With DFT-r2SCAN, we obtain for chlorine replacing selenium (Cl_Se) (site 4 of 4) in MgSSeZn [Pm] (1 in 8) an a-axis length of 6.998 Å, a unit-cell parameter b of 3.987 Å, a c-axis lattice parameter of 13.08 Å, a mean dopant-site bond length (CN = 4) of 2.862 Å and a relative change in mean atomic volume of 0.490 %.
In the lab, Th3N4 (R-3m) shows a = 3.875, c = 27.39 Å. With DFT-HSE06, we obtain for Th3N4 [R-3m] an a-axis length of 3.856 Å and a c-axis lattice parameter of 27.39 Å.
Calculations on silicon replacing arsenic (Si_As) (site 2 of 5) in Al8As5In2Sb5 [P1] (1 in 10) with DFT-r2SCAN yield an a-axis length of 4.211 Å, a unit-cell parameter b of 7.388 Å, a c-axis lattice parameter of 17.60 Å, a mean dopant-site bond length (CN = 4) of 2.449 Å and a relative change in mean atomic volume of -0.049 %.
With DFT-r2SCAN, we obtain for rhenium replacing nickel (Re_Ni) in L10 FeNi (1 in 16) (remark: doubtful) an a-axis length of 2.517 Å, a c-axis lattice parameter of 3.559 Å, a mean dopant-site bond length (CN = 12) of 2.558 Å and a relative change in mean atomic volume of 0.995 %.
With DFT-r2SCAN, we obtain for gold replacing silver (Au_Ag) in Sc-Ag-In compound Sc3AgIn2 [P-3m1] (1 in 6) an a-axis length of 4.960 Å, a c-axis lattice parameter of 12.17 Å, a mean dopant-site bond length (CN = 14) of 3.233 Å and a relative change in mean atomic volume of -0.177 %.
With DFT-r2SCAN, we obtain for zinc replacing cobalt (Zn_Co) in lanthanum iridium cobalt silicide (LaIrCoSi2) [I-4m2] (1 in 5) an a-axis length of 4.066 Å, a c-axis lattice parameter of 10.35 Å, a mean dopant-site bond length (CN = 4) of 2.482 Å and a relative change in mean atomic volume of 1.092 %.
Calculations on a freestanding sheet of Ga6SSe5 with DFT-r2SCAN yield an a-axis length of 3.742 Å, a unit-cell parameter b of 19.44 Å and a thickness between the outermost atoms of 4.794 Å.
Calculations on bromine replacing sulfur (Br_S) (2-fold site) in GePdS2Se [C2/m] (1 in 12) with r2SCAN+rVV10 yield an a-axis length of 14.30 Å, a unit-cell parameter b of 3.535 Å, a c-axis lattice parameter of 9.447 Å, a mean dopant-site bond length (CN = 2) of 2.525 Å and a relative change in mean atomic volume of 1.364 %.
With DFT-r2SCAN, we obtain for vanadium replacing tin in strontium stannate [Imma] (1 in 6) an a-axis length of 5.691 Å, a unit-cell parameter b of 7.964 Å, a c-axis lattice parameter of 5.728 Å, a mean dopant-site bond length (CN = 6) of 1.960 Å and a relative change in mean atomic volume of -2.132 %.
Calculations on a (0001)-oriented film of germanium nitride (about 8 Å thick) with DFT-PBEsol yield an a-axis length of 8.093 Å, a mean distance to the closest neighbouring atom of 1.812 Å and a thickness between the outermost atoms of 6.902 Å.
Calculations on YSc2InN4 [Cmmm] with DFT-r2SCAN yield an a-axis length of 6.508 Å, a unit-cell parameter b of 9.366 Å and a c-axis lattice parameter of 3.296 Å.
With DFT-r2SCAN, we obtain for strontium replacing titanium (Sr_Ti) in AlB2-type titanium diboride (1 in 8) an a-axis length of 3.068 Å, a c-axis lattice parameter of 3.374 Å, a mean dopant-site bond length (CN = 12) of 2.542 Å and a relative change in mean atomic volume of 7.681 %.
With DFT-r2SCAN, we obtain for tantalum replacing scandium (Ta_Sc) (3-fold site) in scandium indium nitride (Sc4InN3) [P6_3/mmc] (1 in 24) an a-axis length of 3.222 Å, a c-axis lattice parameter of 25.06 Å, a mean dopant-site bond length (CN = 3) of 2.095 Å and a relative change in mean atomic volume of -0.699 %.
Calculations on tin replacing silicon (Sn_Si) (site 4 of 4) in C5Si4W [R3m] (1 in 16) with DFT-r2SCAN yield an a-axis length of 3.113 Å, a c-axis lattice parameter of 39.71 Å, a mean dopant-site bond length (CN = 4) of 2.093 Å and a relative change in mean atomic volume of 2.166 %.
With DFT-r2SCAN, we obtain for tin silicide (Sn3Si2) [Imma] an a-axis length of 4.274 Å, a unit-cell parameter b of 4.330 Å and a c-axis lattice parameter of 30.86 Å.
Calculations on indium replacing silver (In_Ag) (site 6 of 6) in Ag-Cu compound Ag2Cu [P3m1] (1 in 24) with DFT-r2SCAN yield an a-axis length of 2.830 Å, a c-axis lattice parameter of 20.24 Å, a mean dopant-site bond length (CN = 12) of 2.852 Å and a relative change in mean atomic volume of 0.735 %.